{"compound": "Sr2AsBr", "space_group": "R-3m, no. 166", "system": "constrained to the Sr2AsCl lattice", "method": "LDA", "remark": "doubtful", "electron effective mass m* [m_e]": 0.40}
{"compound": "ScLiO2", "space_group": "P63/mmc, no. 194", "method": "PBEsol", "electron effective mass m* [m_e]": 0.57}
{"compound": "A-type Y2O3", "space_group": "P-3m1", "system": "-1% uniaxial strain along [11-20]", "method": "r²SCAN", "electron effective mass m* [m_e]": 0.80}
{"compound": "PbMoO4", "space_group": "I41/amd, no. 141", "method": "PBEsol", "electron effective mass m* [m_e]": 0.87}
{"compound": "InAl2BP4", "space_group": "Cm, no. 8", "method": "r²SCAN", "electron effective mass m* [m_e]": 0.38}
{"compound": "Li4Si2S5O", "space_group": "Cm, no. 8", "method": "r²SCAN", "remark": "doubtful", "electron effective mass m* [m_e]": 0.69}
{"compound": "delafossite CuInO2", "space_group": "R-3m, no. 166", "method": "r²SCAN", "electron effective mass m* [m_e]": 0.51}
{"compound": "LiLuNiPb", "space_group": "F-43m, no. 216", "system": "+0.5% isotropic strain within the (001) plane", "method": "rev-vdW-DF2", "remark": "doubtful: the gap is so narrow that the bands may be inverted", "electron effective mass m* [m_e]": 0.65}
{"compound": "C16H4Br4N4", "space_group": "P-1", "system": "+3.6% biaxial strain in the (100) plane, other dimensions held", "method": "HSE06+D3", "electron effective mass m* [m_e]": 3.52}
{"compound": "C6H2B2Cl2Se4", "space_group": "P-1", "system": "-2% biaxial strain in the (001) plane", "method": "LDA", "electron effective mass m* [m_e]": 1.32}
{"compound": "SnPt2S3Se3", "space_group": "P3m1, no. 156", "system": "-2.4% isotropic strain within the (0001) plane", "method": "HSE06+D3", "electron effective mass m* [m_e]": 0.48}
{"compound": "MgSc2Te4", "space_group": "R-3m, no. 166", "method": "rev-vdW-DF2", "electron effective mass m* [m_e]": 0.59}
{"compound": "Ca3WO6", "space_group": "P21/c", "method": "r²SCAN", "electron effective mass m* [m_e]": 1.17}
{"compound": "C8H8I4", "space_group": "P21/c, no. 14", "method": "rVV10", "electron effective mass m* [m_e]": 1.77}
{"compound": "BaSrYVO6", "space_group": "I-4, no. 82", "method": "r²SCAN", "remark": "doubtful", "electron effective mass m* [m_e]": 1.14}
{"compound": "C6H8B2O4", "space_group": "P-1, no. 2", "system": "+2.4% biaxial strain in (010), no Poisson relaxation", "method": "r2SCAN+D3(BJ)", "electron effective mass m* [m_e]": 1.38}